monoclinic HfO$_2$, Sc$_{Hf}$–H$_{i}$, lowest-energy configuration for each charge state / DD-r2SCAN (remark: the supercell may bias an open shell's anisotropy; not checked against measurements) / slope of defect formation energy vs. (001) biaxial tensile strain, charge state +1, Fermi level at VBM -67 meV/% / formation energy strain slope, uniaxial tension ∥ [100], q = +1, E$_F$ − E$_{VBM}$ = 0 -7 meV/%
cuprite Cu$_2$O, Zn$_{Cu}$–Va$_{O}$, lowest-energy configuration for each charge state / r2SCAN (remark: the supercell may bias an open shell's anisotropy; not checked against measurements) / lowest (most negative or least positive) strain derivative of the formation energy among defect orientations, (001) biaxial tension, q = 0 30 meV/% / maximum dE_f/dε over defect orientations for biaxial tensile strain in the (001) plane, charge state 0 32 meV/% / lowest slope of formation energy vs. tensile strain among defect orientations, uniaxial stress along [110], charge 0 4 meV/% / rate of change of the formation energy with uniaxial-stress tensile strain along [110], q = 0, highest value over orientations 10 meV/%
α-quartz GeO2 (P3121), Mg on Ge's site, in its lowest form at each charge / DD-r2SCAN (remark: the supercell may bias an open shell's anisotropy; not checked against measurements) / slope of defect formation energy vs. (001) biaxial tensile strain, charge state -1, Fermi level at VBM -45 meV/% / dE_f/dε for uniaxial stress ∥ [100] (ε > 0 in tension, q = -1, E$_F$ = E$_{VBM}$, min. over orientations) -32 meV/% / formation energy change per unit tensile strain under [100] uniaxial stress, highest value over orientations, q = -1, E$_F$ at the valence band maximum 12 meV/%
HfSiO4 (I41/amd), Al on Si's site next to Ti on Hf's site, in its lowest form at each charge / DD-r2SCAN (remark: the supercell may bias an open shell's anisotropy; not checked against measurements) / slope of defect formation energy vs. (001) biaxial tensile strain, charge state +1, Fermi level at VBM 103 meV/% / dE_f/dε for uniaxial stress ∥ [100] (ε > 0 in tension, q = +1, E$_F$ = E$_{VBM}$, min. over orientations) 38 meV/% / formation energy change per unit tensile strain under [100] uniaxial stress, highest value over orientations, q = +1, E$_F$ at the valence band maximum 60 meV/%
β-Ga$_2$O$_3$, Be$_{Ga}$–Fe$_{Ga}$, lowest-energy configuration for each charge state / r2SCAN (remark: the supercell may bias an open shell's anisotropy; not checked against measurements) / slope of the defect formation energy versus biaxial strain in the (001) plane (tensile positive) for charge state 0 179 meV/% / strain derivative of the defect formation energy under uniaxial tension along [100], charge state 0 24 meV/%
rutile SnO$_2$ (P4$_2$/mnm, tetragonal), Pd$_{Sn}$ center, lowest-energy configuration for each charge state / HSE06 (remark: the supercell may bias an open shell's anisotropy; not checked against measurements) / slope of defect formation energy vs. (001) biaxial tensile strain, charge state +1, Fermi level at VBM 108 meV/% / formation energy strain slope, uniaxial tension ∥ [100], q = +1, E$_F$ − E$_{VBM}$ = 0 22 meV/%
α-quartz SiO$_2$, F$_{O}$–Mg$_{Si}$, lowest-energy configuration for each charge state / DD-r2SCAN (remark: the supercell may bias an open shell's anisotropy; not checked against measurements) / slope of the defect formation energy versus biaxial strain in the (001) plane (tensile positive) for charge state 0 -46 meV/% / lowest slope of formation energy vs. tensile strain among defect orientations, uniaxial stress along [100], charge 0 -27 meV/% / rate of change of the formation energy with uniaxial-stress tensile strain along [100], q = 0, highest value over orientations -5 meV/%
MgO (Fm-3m), Al on Mg's site next to Li on Mg's site, in its lowest form at each charge / HSEsol (remark: the supercell may bias an open shell's anisotropy; not checked against measurements) / min. slope of formation energy vs. (001) biaxial tensile strain across orientational variants of the defect, q = +1, E$_F$ = VBM 48 meV/% / (dE_f/dε_∥)_max over orientations, (001) biaxial strain, tension positive, q = +1, E$_F$ = E$_{VBM}$ 66 meV/% / dE_f/dε for uniaxial stress ∥ [110] (ε > 0 in tension, q = +1, E$_F$ = E$_{VBM}$, min. over orientations) 14 meV/% / formation energy change per unit tensile strain under [110] uniaxial stress, highest value over orientations, q = +1, E$_F$ at the valence band maximum 34 meV/%